Calculated properties

| Crystal | Space group | System | Method | Remark | Result |
|---|---|---|---|---|---|
| gas-phase DEA pathway of YH2(OH) with YH2⁻ as the ionic fragment and OH as the neutral fragment | - | - | CCSD(T)//ωB97X-D3(BJ) | not checked against measurements; spin-contaminated | thermochemical threshold energy at 0 K 4.68 eV |
| SiH2 adsorbed on α-quartz SiO2(0001) with 9.7 × 10¹⁴ geminal silanols per cm² | - | molecular adsorption, coverage 0.70 nm⁻² | rev-vdW-DF2//r2SCAN+rVV10 | the same calculation in r2SCAN+rVV10 missed its lab check | adsorption energy (negative if bound) -1.06 eV |
| clean CoSi2(111) with the surface stacking sequence Si/Co/Si | - | intact adsorbed InCl3, adsorbate coverage of 0.91 per nm² | r2SCAN on r2SCAN+rVV10 geometries | at best metastable, as a reacted form is lower | work function with the adsorbate 5.57 eV |
| gas-phase abstraction Cu(iPr-amd) + CH3 → Cu(CH3CH(CH3)NC(CH3)NC(CH3)CH3) + CH4 | - | iPr-amd: N,N'-diisopropylacetamidinate | transition-state theory with Eckart tunneling on r2SCAN-D4//ωB97X-D3(BJ) | not checked against measurements; overstated, as the saddle lies below the reactants | log10 of the rate constant in cm³ molecule⁻¹ s⁻¹ (100 °C, high-pressure limit) -9.2; log10 of the rate constant in cm³ molecule⁻¹ s⁻¹ (200 °C, high-pressure limit) -9.2; log10 of the rate constant in cm³ molecule⁻¹ s⁻¹ (300 °C, high-pressure limit) -9.1; log10 of the rate constant in cm³ molecule⁻¹ s⁻¹ (400 °C, high-pressure limit) -9.1 |
| isolated neutral C–Fe diatomic system | - | lowest-energy spin-unrestricted solution found | scalar-relativistic PBE0 | unlike r2SCAN's | net number of unpaired spins (0.2 Å apart) 0.00; net number of unpaired spins (0.45 Å apart) 0.00 |
| intermediate of the gas-phase ligand exchange Ir(acac)(CO)2 + SiCl4 → IrCl(CO)2 + SiCl3OC(CH3)(CHC(CH3)(O)) | - | singlet, with both the old and the new bonds; acac: acetylacetonate | PW6B95-D3(BJ)//ωB97X-D3(BJ) | not checked against measurements | enthalpy at 298 K relative to the separated reactants 35.2 kJ/mol |
| SiMe3(NHSiMe3) adsorbed on amorphous InGaZnO4 with 6.9 OH per nm² | - | coverage 0.86 per nm², intact | rev-vdW-DF2//r2SCAN+rVV10 | not checked against measurements; one small patch, and a learned potential made the glass; the surface is metastable, as it has a lower form | adsorption energy (negative if bound) -1.16 eV |
| Heusler Cu2ZrAl | Fm-3m | (110) top surface, current along [1-10], single crystal with fully diffuse surfaces | r2SCAN + a Boltzmann size-effect model | not checked against measurements; its bulk resistivity comes from a calculation that missed its lab check | thin-film resistivity at 295 K (5 nm thick) 31.0 μΩ cm; thin-film resistivity at 295 K (10 nm thick) 23.7 μΩ cm; thin-film resistivity at 295 K (20 nm thick) 20.1 μΩ cm |
| α-Al2O3 | R-3c, #167 | substitutional nitrogen impurity at the oxygen site (N_O), direction-averaged, q = -1, n_def = 1e20 cm⁻³, carrier-phonon scattering not included | HSE06 (partly with r2SCAN force constants) + T-matrix and Boltzmann transport | the same calculation in r2SCAN missed its lab check on dopants that give free carriers; the defect's scattering is probably a little low | lattice thermal conductivity at 300 K (free paths limited by boundaries to 20 nm) 12.3 W/(m K); lattice thermal conductivity at 300 K (free paths limited by boundaries to 100 nm) 20.7 W/(m K); lattice thermal conductivity at 300 K (free paths limited by boundaries to 1000 nm) 30.6 W/(m K) |
| ZnSe | F-43m, #216 | coherent (111) twin boundary, rotational twin, 2% biaxial compressive strain in-plane | r2SCAN meta-GGA | - | expansion normal to the fault 0.009 Å; step in an electron's potential energy across the fault (going towards the cation face) -0.001 eV |
| 4H hexagonal PbSnO3 | - | stress-free | r2SCAN+rVV10 | not checked against measurements; the 4H hexagonal cell's phonons weren't tested | energy relative to the perovskite phase 360.8 meV per formula unit |
| gaseous CrH | - | name: chromium monohydride | ωB97M-V//ωB97X-D3(BJ) | a ground state's spin is unsure; spin-contaminated | Cr 4s share of the extra electron's orbital in the relaxed anion 63 %; H 1s share of the extra electron's orbital in the relaxed anion 12 %; share of the extra electron's orbital in the relaxed anion that lies outside the free atoms' occupied shells 23 %; root-mean-square radius of the extra electron's orbital in the relaxed anion 2.9 Å |